crystal	space group	case	method	result
BaAuGa2	-	(001) film, about 14 Å thick (on the ordered crystal's own axes), with In for the outermost Ga	HSE	density of electronic states g(E) within roughly 0.2 eV on either side of the Fermi level 0.519 states/eV per atom
SrAg$_3$Ga$_2$ (110)	C2/m, no. 12	12.4 Å slab	r²SCAN	density of electronic states g(E) within roughly 0.2 eV on either side of the Fermi level 0.476 states/eV per atom
Sr$_2$In$_2$Al (100)	C2/m, no. 12	10.4 Å slab	OFR2	density of electronic states g(E) within roughly 0.2 eV on either side of the Fermi level 0.866 states/eV per atom
F6NaRh(0 0 1) slab	Fm-3m	thickness t = 8.3 Å	GGA-PBEsol	density of electronic states g(E) within roughly 0.2 eV on either side of the Fermi level 0.970 states/eV per atom; degree of spin polarisation around E$_F$ -99.99 %; largest on-site spin moment 1.016 Bohr magnetons
Ti$_3$Ru (010)	Immm, no. 71	8.9 Å slab	GGA-PBEsol	density of electronic states g(E) within roughly 0.2 eV on either side of the Fermi level 1.197 states/eV per atom
La$_4$InTe$_3$ (100)	I4/mmm, no. 139	9.6 Å slab	r²SCAN	density of electronic states g(E) within roughly 0.2 eV on either side of the Fermi level 0.473 states/eV per atom
Sc$_3$Ir$_2$Cu (100)	Cmmm, no. 65	6.8 Å slab	GGA-PBEsol	density of electronic states g(E) within roughly 0.2 eV on either side of the Fermi level 0.655 states/eV per atom
ScPdP	P$\bar{6}$2m, no. 189	-	HISS	density of electronic states g(E) within roughly 0.2 eV on either side of the Fermi level 0.104 states/eV per atom